Calculated properties

PBEsol ΔSCF on r²SCAN+rVV10 geometries predicts that a C atom (bonded to H and 2 C, and to Si of the surface; one of 2 alike) of intact adsorbed thiophene on clean Si(100)-p(2×2) with buckled dimers (coverage 0.85 per nm²) (remark: not checked against measurements) has a core-level C 1s binding-energy shift (relative to C bonded to H and 2 C in gaseous thiophene) of -1.20 eV.

r²SCAN-D4//ωB97X-D3(BJ) gives the metathesis reaction MoO$_2$Cl$_2$ + Zn(C$_2$H$_5$)$_2$ → MoO$_2$(C$_2$H$_5$)Cl + Zn(C$_2$H$_5$)Cl in the gas phase (remark: not checked against measurements) a H(TS) − H(separated reactants) at 298 K on the singlet (S = 0) surface of -3.2 kJ mol⁻¹.

rev-vdW-DF2 predicts that a 5-layer stack of WS2 in AbA CaC AbA BcB CbC stacking (sites lettered from the bottom, anions in capitals) (remark: not checked against measurements) has a lattice constant a (taken from the isolated layer and kept fixed) of 3.170 Å, an interlayer binding energy per interface of 22.63 meV/Å², a dipole potential step (upper vacuum relative to lower vacuum) of -61.3 mV and a 2D sheet polarization normal to the plane (positive toward the top) of -0.543 pC/m.

rev-vdW-DF2//r²SCAN+rVV10 gives the etch step SF6(g) → 3 F (each on 1 Al) + SF3 (near the surface, with no covalent bond to it), where the SF3 is held as a cation (SF6 breaking its S-F bond) on adsorbate-free Al(111) (1.10 nm² cell) (remark: not checked against measurements; a structure isn't fully relaxed) an activation barrier relative to the adsorbed state of -0.01 eV, an E$_{TS}$ − E$_{separated}$ reactants of -0.20 eV, a backward reaction barrier of 4.88 eV and a max_(i<j) (E$_j$ − E$_i$) along the reaction path of 0.00 eV.

r²SCAN+rVV10//rev-vdW-DF2 gives tetragonal PdO in P4$_2$/mmc (remark: not checked against measurements; counts from a falsely ferromagnetic state of an element) a harmonic-phonon reaction enthalpy for formation from solid Pd and O$_2$ gas (298 K, 1 bar) of -0.605 eV per atom.

CCSD(T)//PBE0-D3(BJ) predicts that the gas-phase reaction SiPh(NMe2)3 → Si(NMe2)3 + Ph (remark: not checked against measurements) has a BDE_298 of 434.2 kJ mol⁻¹.

HISS gives a Ga vacancy near the interface of Al2O3 on GaN(0001) (6.1 Å into the GaN from interface 1, the Ga face, (0001), of GaN against Al2O3, at a site bonded to 4 N) (remark: one site in one model; a metastable level in HSE06; a broken-symmetry spin state; the same calculation in HSE06 missed its lab check) an E$_t$ − E$_v$ (+1/0), GaN of 1.30 eV.

CCSD(T)//ωB97X-D3(BJ) predicts that the gas-phase dissociative electron attachment e⁻ + Ru(chd) → Ru⁻ + chd (chd: 1,3-cyclohexadiene) (remark: not checked against measurements; some of this molecule's thresholds have a large triples correction; an atom's spin-orbit lowering may be too small) has a thermochemical reaction threshold ΔE(0 K) of 1.49 eV.